Se2 Ti1 (space group P-3m1) (with the lattice vectors of SnSe2) was studied in rev-vdW-DF2, where its mean Fermi speed equals 1.911 10⁵ m/s.
Within WC, L12 ScIr3 (space group Pm-3m) (on the lattice of ScPt3) is found to have a DOS near EF (about ±0.2 eV) of 1.064 states/eV per atom and a mean Fermi speed of 3.884 10⁵ m/s.